{"formula": "cubic RuAl", "sg": "Pm-3m", "case": "under uniaxial tension along [210], all other stress components relaxed", "xc": "DFT-r2SCAN", "frequency of the softest non-translational phonon mode in a small supercell under 15% tensile strain (negative values denote imaginary modes) [THz]": 1.13}
{"formula": "In2O3 with an amorphous structure", "case": "In atom (with a share of the trapped electrons; neighbours O at 2.21, 2.23, 2.26, 2.26 and 2.53 Å; nearest metal In at 3.12 Å; 1.76 Å from the defect) at an O vacancy (charge 0; the missing O was bonded to 4 In; nearest metals In at 1.8 Å, In at 1.9 Å, In at 2.2 Å, In at 2.9 Å and In at 3.5 Å)", "xc": "r²SCAN ΔSCF", "remark": "not checked against measurements; a learned potential made the glass; it may ionize in a larger cell", "ΔBE(In 3d) relative to the In mean in the defect-free film [eV]": -0.12}
{"formula": "W(NtBu)2(NMe2)2 adsorbed on bare AlN(10-10)", "case": "molecular adsorbate, areal density 0.59 nm⁻²", "xc": "r²SCAN+rVV10", "remark": "at best metastable, as a reacted form is lower in r2SCAN+rVV10", "length of the shortest adsorbate-to-surface W-N bond [angstrom]": 2.14, "length of the shortest adsorbate-to-surface N-Al bond [angstrom]": 1.92, "largest W-N bond length change upon adsorption [angstrom]": 0.288, "largest C-N bond length change upon adsorption [angstrom]": 0.036, "largest C-H bond length change upon adsorption [angstrom]": 0.010}
{"formula": "NH2 adsorption on TiN(111) carrying a complete F overlayer in the positions of the next N plane", "case": "molecular adsorbate, areal density 1.08 nm⁻²", "xc": "RPBE", "remark": "an idealized termination; a bond of the surface opens", "length of the shortest adsorbate-to-surface N-Ti bond [angstrom]": 2.18}
{"formula": "cleavage of the Si–O bond by aqueous F⁻ in the SiF3-OSiH3 cluster model of SiO2", "case": "with 4 extra explicit water molecules and 1 M etchant, via an associative route", "xc": "LC-ωPBE-D3(BJ)/SMD//B3LYP-D4", "remark": "this method missed its lab check", "Gibbs free energy barrier at 25 °C (largest rise from the reactants or any preceding minimum) [kJ/mol]": 32.6, "per-bond log10 TST rate (rate in s⁻¹) for 1 M etchant at T = 25 °C": 7.1}
{"formula": "amorphous InGaO_x (In/Ga = 1/1)", "case": "O atom (bonded to 1 In and 2 Ga; 3.00 Å from the defect) at an O vacancy with one H 4.3 Å away (charge -1; as H on metal; the missing O was bonded to 1 In and 2 Ga; the metals nearest to the vacant site are Ga at 1.6 Å, Ga at 1.7 Å, In at 1.8 Å, Ga at 2.7 Å and Ga at 4.2 Å)", "xc": "LAK on r²SCAN geometries", "remark": "such values missed their lab check; a learned potential made the glass; metals trap two of the electrons, and in HSE06 such forms are almost never as stable as charge +1", "nuclear quadrupole coupling constant C_Q of ¹⁷O [MHz]": 4.36}
{"formula": "antipolar o-HfO2 (001) film (Pbca, freestanding, 6 cation layers thick)", "case": "indexed on a 10.0 × 5.2 × 5.0 Å cell, clean surfaces, 1 Al substituting for Hf and 1 interstitial H per 52 Å² cell, dopants in the subsurface cation layer", "xc": "r²SCAN+rVV10", "remark": "not checked against measurements; includes a lasting rearrangement of the host; includes a move of the H to the surface", "reaction energy for Al doping that consumes corundum and H2O and yields monoclinic HfO2 [eV per Al]": -0.750, "Δ(E_vac,near − E_vac,far) on doping (faces near to and far from the dopants) [eV]": -1.01}
{"formula": "gaseous AsClBr", "case": "name: bromochloroarsenic", "xc": "G0W0@ωB97X-D3(BJ)//ωB97X-D3(BJ)", "remark": "not checked against measurements", "BE of occupied level 7 (levels counted from the highest, degeneracies grouped) [eV]": 13.1, "BE of occupied level 8 (levels counted from the highest, degeneracies grouped) [eV]": 13.9, "BE of occupied level 9 (levels counted from the highest, degeneracies grouped) [eV]": 18.7, "BE of occupied level 10 (levels counted from the highest, degeneracies grouped) [eV]": 19.6, "BE of occupied level 11 (levels counted from the highest, degeneracies grouped) [eV]": 24.6, "BE of occupied level 12 (levels counted from the highest, degeneracies grouped) [eV]": 25.9}
{"formula": "Pca2₁ Hf0.75Zr0.25O2 with 3.12% Ca on cation sites, compensated by vacancies on 1.56% of O sites", "case": "unstressed, disorder represented by a single Hf23Zr8CaO63 quasirandom cell", "xc": "DFT-PBEsol", "remark": "not checked against measurements", "a [angstrom]": 5.239, "cell length b [angstrom]": 5.029, "c lattice parameter [angstrom]": 5.069}
{"formula": "trigonal Cu2Al3", "sg": "P-3m1", "case": "suspended (0001)-oriented film, 1 nm in thickness,, 10-atomic-layer slab, Al-terminated on both sides, unrelaxed spacing of 0.95 Å to the subsurface Cu layer, T = 300 K, transport along [11-20], projected onto atomic spheres", "xc": "DFT-r2SCAN", "layer-resolved ballistic conductance fraction (layer 1 from the top, Al plane) [%]": 9.6, "layer-resolved ballistic conductance fraction (layer 2 from the top, Cu plane) [%]": 15.6, "layer-resolved ballistic conductance fraction (layer 3 from the top, Al plane) [%]": 5.0, "layer-resolved ballistic conductance fraction (layer 4 from the top, Cu plane) [%]": 14.6, "layer-resolved ballistic conductance fraction (layer 5 from the top, Al plane) [%]": 5.2}
{"formula": "amorphous InZnO_x (In/Zn = 1/5)", "case": "O atom (neighbours Zn at 1.88 Å (which has 3 O), Zn at 1.90 Å (4 O), Zn at 1.92 Å (4 O); 3.35 Å from the defect) at an O vacancy (charge 0; the missing O was bonded to 4 Zn; nearest metals Zn at 1.6 Å, Zn at 1.7 Å, Zn at 1.8 Å, Zn at 2.0 Å and Zn at 3.4 Å)", "xc": "r²SCAN with half a core hole", "remark": "such values missed their lab check; a learned potential made the glass", "E_onset(with defect) − E_onset(without defect) for the same atom's O K-edge absorption [eV]": -0.65, "O K-edge XANES centroid shift (same atom, with defect minus without) [eV]": -0.16}
{"formula": "bare (110)-oriented Mo", "case": "band of the symmetric Mo-Si stretch of SiH bonded to three Mo (one mode per cell) at the reacting site before the step Cl* + SiH3* → SiH3Cl (earlier: SiH3Cl dissociates at its bond to Cl), 1.1 nm² supercell", "xc": "r²SCAN+rVV10", "remark": "such values missed their lab check in r2SCAN+rVV10", "harmonic vibrational wavenumber ν̃ [1/cm]": 370}